Computed values

PET-MAD-S 1.6+D3(BJ) (machine-learned potential) run on PbSnPBi (space group R3m) finished: min. optical phonon freq. at Γ (imag. as negative) = 26.49 1/cm
PBEsol run on PbSnSe₂ (lead tin selenide) (space group R3̄m) finished: bulk modulus B_0 = 55 GPa
GFN1-xTB (tight binding) run on TiO2 (space group P3221), +0.75% biaxial strain in the (0001) plane finished: CBM effective mass = 1.99 m_e; vs experiment: unstrained TiO2 (anatase, I41/amd): electron mass = 1 m_e (smallest effective mass, slightly oxygen-deficient)
LDA (VWN) run on SnGeSeTe (space group Pmn21), +2% uniaxial strain along [001] finished: calculated VBM–CBM gap = 0.23 eV
SevenNet-l3i5 (machine-learned potential) run on Hf₂TiMoSi₄ (hafnium titanium molybdenum silicide) (space group Pm) finished: arithmetic mean of the Voigt and Reuss shear moduli = 73.21 GPa, polycrystalline Young's modulus (Hill) = 192.8 GPa, Poisson's ratio from the Hill-averaged bulk and shear moduli = 0.317, speed of sound (longitudinal, polycrystalline) = 5.828 km s⁻¹, transverse elastic wave velocity in the polycrystal = 3.016 km s⁻¹, Debye temperature from elastic constants = 400.5 K
PBEsol run on layered perovskite Sr₂MoO₄ (space group I4/mmm), +1.2% uniaxial strain along [100] finished: V/N = 13.9 A^3/atom
PBE run on Al₃B₂N₃Sb₂ (space group R3m), at 4 GPa finished: V/N = 13.5 A^3/atom
r²SCAN run on Co3Zn2O8 (space group P63mc), +1% biaxial strain in the (0001) plane finished: (0001) out-of-plane strain = -1.062 %